First-principles data

When neutral Sb on the Au site (4-fold site) in Au3Sb2 (space group P2_1/c, No. 14) (cell size N_atoms = 30) is calculated with hybrid DFT (HSE06), the near-Fermi-level density of states (DOS, window half-width ≈ 0.4 eV) is 0.304 states/eV per atom.